compound  space group  method  distance to the next valence band [eV]
ErNaP2S6  P-1, triclinic  DFT (r2SCAN)  0.10
O4Rb2SrTh  P2/m, monoclinic  DFT (r2SCAN)  0.27
Br5RbTl2Zn  I4/mcm, tetragonal  r²SCAN+rVV10  0.00
CaZrSi6O15·2H2O  C2/m  DFT (r2SCAN)  0.00
PbSr3Te4  Pmmm, orthorhombic  r²SCAN+rVV10  0.03
TlCaCl3  Cmcm  r²SCAN+rVV10  0.26
Ag2AsPSe4  P1  r²SCAN+rVV10  0.11
C10H22N2O4Zn  C2/c, monoclinic  r²SCAN+rVV10  0.00